Calculated properties

protactinium(IV) oxide (#225) by r2SCAN => relative energy of the rutile form 149 meV per atom